{"formula": "tetragonal CsCuO", "sg": "I4/mmm, #139", "xc": "DFT-r2SCAN", "density [g/cm³]": 4.80, "energy above competing phases [meV/atom]": -52, "cohesive energy [eV/atom]": 3.54}
{"formula": "TlYTe4", "sg": "P4/nbm", "xc": "r2SCAN+rVV10", "volume [Å³ per atom]": 33}
{"formula": "LiMn2N3", "sg": "Cmc21", "xc": "DFT-r2SCAN", "volume [Å³ per atom]": 11}
{"formula": "tetragonal LiScO2", "sg": "P4/nmm, #129", "xc": "DFT-r2SCAN", "volume [Å³ per atom]": 10}
{"formula": "rhombohedral Bi2GeTe4", "sg": "R-3m, #166", "xc": "r2SCAN+D4", "formation energy [eV per atom]": -0.2, "expt.": "formation enthalpy -114 kJ/mol"}
{"formula": "fluorite-type PtAl2", "sg": "Fm-3m, #225", "case": "(211) facet", "xc": "DFT-r2SCAN", "surface energy [J/m²]": 1.6}
{"formula": "Hf3Ni4As4", "sg": "Immm", "case": "double counting: fixed, bands: pbesol, kelvin: 600", "xc": "PBEsol+DMFT at 600 K with a fixed double counting, paramagnetic", "paramagnet's gap by DMFT [eV]": 0.0, "mass enhancement by DMFT": 1.12, "electronic heat capacity coefficient γ by DMFT, per formula unit [mJ/(mol K²)]": 10.9, "paramagnet's largest lasting local moment along one axis by DMFT [μB]": 0.04, "largest instantaneous local moment along one axis by DMFT [μB]": 0.97}
{"formula": "hexagonal Ba3(BO3)P", "sg": "P6_3/mmc, #194", "xc": "DFT-r2SCAN", "formation energy [eV per atom]": -2.5}